compound, system, method, remark, d_Cl-Hf [angstrom], Cl–W(surf) bond length [angstrom], height above the topmost non-hydrogen atom of the adsorbate-free surface [angstrom]
half-monolayer (2×1) phase of O in triply coordinated sites on W(110), "Cl atom (in Cl3Hf; bonded to Hf, and to W of the surface) of reacted HfCl4 (split into Cl3Hf (on O and W) and Cl (on W)), θ = 0.88 nm⁻²", r²SCAN+rVV10, other products may be lower, 2.46, 2.65, 1.5